Simulation summary

MEAM (force field) gives the (001) surface of Cu4Pt [No. 71] (6.5 Å thick layer) a γ_surf of 1.4 J/m2.

DFT-r2SCAN gives the (11-20) surface of CdHgS2 [P3m1] (6.3 Å film) (remark: doubtful: it includes the strain energy of another functional's geometry) a γ_surf of 0.3 J/m2.

DFT-PBE gives the (11-20) surface of ordered Sn0.5Si0.5C [No. 160] (8.4 Å thick layer) a γ_surf of 1.9 J/m2.

DFT-PBEsol predicts that the (11-20) surface of CdHg2Se3 [P3m1] (8.7 Å film) has a γ_surf of 0.2 J/m2.

DFT (LDA) gives the (010) surface of ZrTiSi2 [P21/m] (7.3 Å film) a γ_surf of 2.2 J/m2.

DFT-PBEsol predicts that the (11-20) surface of GaAlInN3 [P3m1] (7.6 Å film) has a γ_surf of 2.0 J/m2.

DFT-r2SCAN predicts that the (100) surface of InLiO2 [No. 141] (4.3 Å thick layer) has a γ_surf of 0.9 J/m2.

PET-OMAD-S (machine-learned potential) predicts that the (11-20) surface of SnCdPt2 [No. 187] (8.3 Å thick layer) has a γ_surf of 1.1 J/m2.

MACE-MPA-0 (machine-learned potential) predicts that the (010) surface of GaCuSeTe [No. 9] (4.2 Å thick layer) has a γ_surf of 0.3 J/m2.

PET-OMat-S (machine-learned potential) predicts that the (001) surface of In [I4/mmm] (20.2 Å film) has a γ_surf of 0.4 J/m2. Experimentally, In (I4/mmm) has a mean surface energy of 0.674 J/m² (high temperature, near melting point).

MACE-MPA-0 (machine-learned potential) predicts that the (10-10) surface of GaCr2C MAX phase [No. 194] (9.8 Å thick layer) has a γ_surf of 2.4 J/m2.

DFT-r2SCAN gives the (100) surface of FeNi [No. 12] (16.5 Å thick layer) (remark: doubtful: it includes the strain energy of another functional's geometry) a γ_surf of 2.1 J/m2.

DFT-PBEsol predicts that the (11-20) surface of InGaAsSb [No. 156] (6.5 Å thick layer) has a γ_surf of 0.5 J/m2.

DFT-PBEsol predicts that the (11-20) surface of IrRu [No. 187] (6.8 Å thick layer) has a γ_surf of 3.7 J/m2.

PET-OMAD-S (machine-learned potential) gives the (001) surface of pseudobrookite-type Ti2MgO5 (5.1 Å thick layer) a γ_surf of 1.4 J/m2.

SevenNet-l3i5 (machine-learned potential) gives the (11-20) surface of GeSiCSn [R3m] (7.5 Å film) a γ_surf of 0.9 J/m2.

DFT-PBEsol gives the (110) surface of CoAl3 [P4/mmm] (3.9 Å film) a γ_surf of 1.8 J/m2.

PBEsol+D3(BJ) predicts that the (100) surface of InAu3 [No. 59] (9.4 Å thick layer) (remark: doubtful: it includes the strain energy of another functional's geometry) has a γ_surf of 1.6 J/m2.

vdW-DF-C09 gives the (11-20) surface of Zn4MgSSe4 [No. 160] (4.0 Å thick layer) (remark: doubtful: it includes the strain energy of another functional's geometry) a γ_surf of 0.5 J/m2.

DFT-PBE gives the (11-20) surface of InTaS2 [No. 187] (5.0 Å thick layer) a γ_surf of 1.0 J/m2.

DFT (LDA) gives the (11-20) surface of ordered Ga0.75Al0.25N [No. 156] (7.9 Å thick layer) (remark: doubtful: it includes the strain energy of another functional's geometry) a γ_surf of 2.2 J/m2.

PBEsol+D3(BJ) predicts that the (110) surface of cubic AlN [No. 216] (6.2 Å thick layer) (remark: doubtful: it includes the strain energy of another functional's geometry) has a γ_surf of 2.8 J/m2.

PET-OMAD-S (machine-learned potential) predicts that the (010) surface of Mo2WTa2 [No. 69] (4.6 Å thick layer) has a γ_surf of 2.8 J/m2.

MACE-MPA-0 (machine-learned potential) predicts that the (110) surface of B2 CoFe [Pm-3m] (11.9 Å film) has a γ_surf of 2.4 J/m2.